crystal & symmetry & case & method & remark & result \\
\hline
AlN & - & N_{i}–N_{i} center, charge +1, spin 1/2, about C1 symmetry, nucleus: Al with 4 N at 1.85 to 1.88 Å, 2.91 Å from the atom with the most spin & HSE06 & - & quadrupole coupling eQVzz/h of ²⁷Al -4.27 MHz; field-gradient asymmetry η 0.81; net spin on the atom (in its Voronoi cell) 0.009 electrons; net s spin on the atom (in its PAW sphere) 0.002 electrons; net p spin on the atom (in its PAW sphere) 0.004 electrons; net d spin on the atom (in its PAW sphere) 0.001 electrons \\
alpha-Al2O3 & #167 & Se_{O} defect, charge +1, spin 1/2, about C2 symmetry, nucleus: Al with 5 O at 1.76 to 2.12 Å and 1 Se at 2.33 Å, 2.33 Å from the atom with the most spin, mean of 2 alike & PBEsol on HSE06 geometries & this charge is never the stable one & quadrupole coupling eQVzz/h of ²⁷Al -9.18 MHz; net spin on the atom (in its Voronoi cell) 0.023 electrons \\